Simulation summary

Formula	Symmetry	System	Functional	Remark	Result	observed
Pb<sub>4</sub>S<sub>3</sub>O	-	atomically thin sheet	LAK	-	IP 3.95 eV	-
triclinic Ag<sub>2</sub>CdHgAs<sub>2</sub>S<sub>6</sub>	P1	-	PET-OMat-S (machine-learned potential)	-	isotropic shear modulus μ (Hill approximation) 13.20 GPa; polycrystalline Young's modulus (Hill) 34.00 GPa; highest Γ-point phonon frequency of the simulation cell 355.9 cm-1; ΔH<sub>mix</sub> relative to AgHgAsS<sub>3</sub> (Cc) and AgCdAsS<sub>3</sub> (Cc) 0.598 meV atom⁻¹; Voigt-Reuss-Hill Poisson ratio ν<sub>VRH</sub> 0.287; longitudinal sound speed in the polycrystalline material 2.945 km s⁻¹	-
scheelite HfGeO<sub>4</sub>	-	Bi<sub>Ge</sub>, 1 in 4	AM05	doubtful: the moment doesn't fit the electron count, so bands are partly filled on this k-mesh	computed width of the largest electronic gap close to E<sub>F</sub> 2.353 eV; computed energy of the lowest unoccupied state relative to the highest occupied state 0.000 eV	-
monoclinic Sr<sub>2</sub>HfZrO<sub>6</sub>	C2/m	O<sub>i</sub><sup>0</sup>, 30-atom cell, from the pure elements	SevenNet-0 (machine-learned potential)	-	formation energy 0.97 eV	-
trigonal SnSi<sub>4</sub>C<sub>5</sub>	P3m1	Ga<sub>Si</sub> (site 3 of 4), 8.33% Ga	r2SCAN	-	cell length a 3.182 Å; unit-cell edge length c 13.15 Å; average distance from the dopant site to its 4 nearest neighbors 2.042 Å; ΔV/V (per-atom volumes) 1.009 %	-
beta-Ga<sub>2</sub>O<sub>3</sub>	C2/m	-	revPBE	-	computed bandgap 2.24 eV	band gap = 4.7 eV (β)
BiSbTe3	R3m	-	r2SCAN+D3(BJ)	-	cell length a 4.337 Å; unit-cell edge length c 31.13 Å; ρ 7.009 g cm⁻³; ⟨d<sub>NN</sub>⟩ 3.059 Å; mean interlayer d-spacing 10.38 Å	-
HfZr7N8	C2/m	neutral H interstitial, 32-atom cell	r2SCAN	-	density of electronic states g(E) within roughly 0.4 eV on either side of the Fermi level 0.314 states/eV per atom	-
(100) tetragonal Mg<sub>3</sub>SSe<sub>2</sub> surface	I-4m2	6.2 Å film	PBEsol	-	EA 3.28 eV	-
Fe3Co2	R-3m	-	PBE	-	volume 11.5 Å^3/atom	-
cubic BaF<sub>2</sub>	Fm-3m	V<sub>Ba</sub><sup>0</sup>, 24-atom cell, Ba-rich	PBEsol+D3	doubtful: it includes the strain energy of another functional's geometry	formation energy 14.13 eV	-
(100) orthorhombic Si<sub>3</sub>CGe<sub>2</sub> surface	Imm2	5.4 Å film	PBE	doubtful: it includes the strain energy of another functional's geometry	surface energy σ 1.12 J m-2	-